DFT results

rev-vdW-DF2 predicts that Ag3Cl4F2 [Imm2] has a near-Fermi-level density of states (DOS, window half-width ≈ 0.4 eV) of 0.651 states/eV per atom. SCAN gives a neutral V_Mg center in ordered Mg0.5Cd0.5O [I-42d] (32-atom supercell) a net magnetic moment of the simulation cell (spin only) of 2 μB and a largest atomic spin magnetic moment of 0.422 μB. r2SCAN+rVV10 predicts that a neutral V_Sn center (site 1 of 4) in ZrMn6GaSn5 [P-6m2] (39-atom supercell, elemental reference states) (remark: doubtful: it includes the strain energy of another functional's geometry) has an energy of formation of 1.86 eV. HISS predicts that Co2VSi2 [I4/mmm] has a theoretical E_gap of 0.00 eV.